At the HSE06 on r2SCAN geometries level, an O atom (bonded to 2 Ga and 1 Zn; 2.50 Å from the defect) at interstitial H (charge -1; as H on metal; nearest metals Ga at 1.5 Å, Ga at 2.5 Å, Ga at 2.6 Å, Zn at 3.2 Å and Ga at 3.4 Å) in amorphous InGaZnO4 of low density (5.53 g/cm³) (remark: such values missed their lab check; a learned potential made the glass; usually not the lowest form at this charge; includes a lasting rearrangement of the glass) shows a NQCC C_Q for ¹⁷O of 5.74 MHz.